First-principles data

DFT (r2SCAN) run on F7 Fe1 Tl4 (F-43m) finished: net magnetization = 0.42 μB per atom
PBE+U run on Ca2CrGaO5 (Ima2) finished: net magnetization = 0.00 μB per atom
HSE03 run on Co1 Cs1 F4 Li1 (P4/mmm), at 4.5 GPa (remark: doubtful) finished: net magnetization = 0.00 μB per atom
DFT (PBE) run on Ca1 Mn4 Pd1 (Cmc21) finished: net magnetization = 0.00 μB per atom
DFT-LDA run on Fe1 Ni5 Pt2 (P4/mmm), +1.5% biaxial strain in the (001) plane, other dimensions held finished: net magnetization = 0.81 μB per atom
DFT (PBEsol) run on Co3 Cu1 In2 (P-6m2), at 12 GPa finished: net magnetization = 0.53 μB per atom
DFT (r2SCAN) run on Cr1 Li1 Lu1 O4 (P4/nmm) finished: net magnetization = 0.29 μB per atom
hybrid DFT (HSE06) run on cubic SrRuO3 (Pm-3m), at 7.5 GPa finished: net magnetization = 0.40 μB per atom [observed: SrRuO3 (orthorhombic) at ambient pressure: saturation moment per atom = 0.28 μB (low temperature)]
DFT (PBE) run on As5 Ca4 Ni5 (Cmcm) finished: net magnetization = 0.00 μB per atom
LAK run on As1 Fe2 Li2 P1 (P4mm), spins alternating (100) planes finished: net magnetization = 0.00 μB per atom
WC run on Cr3 N4 Ti1 (Pm-3m) (remark: not the ground state) finished: net magnetization = 0.89 μB per atom
PBE+U run on Ag8 Eu1 P4 (I4/m) finished: net magnetization = 0.54 μB per atom
DFT (PBE) run on Co1 Fe4 Pt3 (I4/mmm), -1.2% biaxial strain in the (001) plane finished: net magnetization = 1.72 μB per atom
DFT (PBE) run on Cr3 N1 Sn1 (R-3m), -1% biaxial strain in the (11-20) plane finished: net magnetization = 0.00 μB per atom
DFT (PBE) run on FePdAs (P-62m) (remark: not the ground state) finished: net magnetization = 0.90 μB per atom
DFT-LDA run on α-MnS, at 6 GPa (remark: not the ground state; doubtful) finished: net magnetization = 1.96 μB per atom
DFT (PBE) run on Li2 Mn1 Nb1 O4 (Imma), +1.5% biaxial strain in the (010) plane, other dimensions held finished: net magnetization = 0.59 μB per atom
DFT (PBE) run on MnPS3 (C2/m), +3.6% shear strain between [010] and [100] finished: net magnetization = 0.00 μB per atom
WC run on Fe2PtNi (Pmm2), -1.5% biaxial strain in the (010) plane finished: net magnetization = 1.52 μB per atom
DFT-LDA run on MnFe4Co3 (Pm), -1% uniaxial strain along [001] finished: net magnetization = 2.04 μB per atom
DFT (r2SCAN) run on Ni3Cu4 (I4/mmm), at 12 GPa finished: net magnetization = 0.15 μB per atom
DFT (PBE) run on Mn2 Ni1 O6 Sn1 (R3), +3% biaxial strain in the (0001) plane finished: net magnetization = 0.60 μB per atom
DFT (PBEsol) run on N4 Ta1 Ti3 (Pmm2) finished: net magnetization = 0.17 μB per atom
DFT (PBE) run on CoFe (Cmmm), -2% biaxial strain in the (001) plane finished: net magnetization = 2.17 μB per atom [observed: unstrained CoFe (Pm-3m): saturation moment per atom = 2.5 μB (0 K)]